Calculated properties

[PBEsol] tetragonal S3SeSr4 in P4/mmm, at 0.5 GPa: V/N = 27.1 A^3/atom